DFT results

Task: estimate the r²SCAN-D4//ωB97X-D3(BJ) result for the gas-phase electron-impact dissociative ionization e + PO(OH)₂ → PO(OH)⁺ + OH + 2e (remark: not checked against measurements).
Answer: thermochemical threshold energy at 0 K 13.24 eV

Task: estimate the ωB97M-V//ωB97X-D3(BJ) result for the gas-phase dissociative electron attachment e⁻ + Mo(NtBu)2H → Mo(NtBu)2 + H⁻ (remark: not checked against measurements; a ground state's spin is unsure).
Answer: thermochemical threshold energy at 0 K 2.37 eV

Task: estimate the ωB97M-V//ωB97X-D3(BJ) result for the gas-phase dissociative ionization e⁻ + HfCl3I → HfCl2I⁺ + Cl + 2 e⁻ (remark: not checked against measurements).
Answer: thermochemical threshold energy at 0 K 12.85 eV

Q: What does B2GP-PLYP-D3(BJ)//ωB97X-D3(BJ) give for PtBr(CO)₂⁺ formation from gas-phase PtBr₂(CO)₂ (e⁻ + PtBr₂(CO)₂ → PtBr(CO)₂⁺ + Br + 2e⁻) (remark: not checked against measurements)?
A: The thermochemical threshold energy at 0 K is 11.24 eV.